Simulation summary

Be2SnSiAs4 in I-4, No. 82, Si antisite on the Be site (SiBe), Wyckoff position 2a (0, 0, 0) / HSE06 (remark: further charges may be stable) / (2+/+) CTL above the VBM 1.19 eV / (2+/+) CTL below the CBM 0.12 eV / (+/0) CTL above the VBM 1.29 eV / donor ionization energy (+/0) 0.03 eV
YPS4 (yttrium thiophosphate) in I4_1/acd, No. 142, (112)-oriented surface, S termination above half a plane of S and S, from the bulk band edges / r2SCAN / VBM depth below vacuum 6.78 eV
InAl2P3 in Cc, No. 9, Mg substitutional on In (MgIn) / HSE06 / acceptor ionization energy (0/-) 0.07 eV / (0/-) CTL below the CBM 2.25 eV
β-zirconium nitride bromide, Se substitutional on Br (SeBr) / r2SCAN+rVV10 with HSE06 band edges (remark: further charges may be stable) / acceptor ionization energy (0/-) 0.69 eV / (0/-) CTL below the CBM 1.68 eV